First-principles data

crystal & symmetry & system & theory & result \\
\hline
LuSe5 & Cmcm, no. 63 & under 4.5 GPa pressure & HSE06+D3(BJ) & average DOS within approximately ±0.4 eV of the Fermi level 0.319 states/eV per atom \\
Ba8LaYS10 & P4, no. 75 & - & r2SCAN & average DOS within approximately ±0.4 eV of the Fermi level 0.264 states/eV per atom \\
D024 TiPt3 & - & +1.12% [0001]/[11-20] shear strain & PBEsol & average DOS within approximately ±0.4 eV of the Fermi level 0.560 states/eV per atom; strain energy 0.581 meV/atom; shearing stress (τ) 1.114 GPa \\
Hf4GaS8 & F-43m, no. 216 & - & HSE06 & average DOS within approximately ±0.4 eV of the Fermi level 0.336 states/eV per atom \\
PdGa5 & I4/mcm & - & r2SCAN & average DOS within approximately ±0.4 eV of the Fermi level 0.234 states/eV per atom \\
AlGa5N5As & P-6m2, no. 187 & - & vdW-DF-C09 & average DOS within approximately ±0.4 eV of the Fermi level 0.119 states/eV per atom \\
HfZr2PtTe8 & P2/m, no. 10 & - & SCAN & average DOS within approximately ±0.4 eV of the Fermi level 0.274 states/eV per atom \\
Ni5Cu7 & P3m1, no. 156 & (0001) in-plane biaxial strain of +2.4%, no out-of-plane cell relaxation & vdW-DF2 & average DOS within approximately ±0.4 eV of the Fermi level 0.970 states/eV per atom; spin polarization P close to the Fermi level -30.53 %; max. atomic spin moment ms 0.424 Bohr magnetons \\